Calculated properties

Compound & System & Method & Remark & Result \\
\hline
adsorbed IrF$_6$ on Ir(100) & - & RPBE//rev-vdW-DF2 & the same calculation in rev-vdW-DF2 missed its lab check & adsorption energy E$_{ads}$ (negative = bound) -1.04 eV; formation energy, ΔE$_{form}$, using solid Ir, HF gas and H$_2$ gas as references 4.92 eV \\
atomic C adsorbed on Al-terminated γ-TiAl(110) precovered with 13.9 N per nm² & 1.37 nm² cell & RPBE//rev-vdW-DF2 & the same calculation in rev-vdW-DF2 missed its lab check on clean surfaces; the surface itself rearranges; the layer rearranges into a higher form than its reference, and a lower one may exist; the layer has a lower arrangement that the search missed; may include a further rebuilding of the surface & formation energy ΔE$_f$ with respect to gaseous CH$_4$ and H$_2$ 0.70 eV; adsorption energy relative to that on the clean surface (positive = destabilized) -0.94 eV \\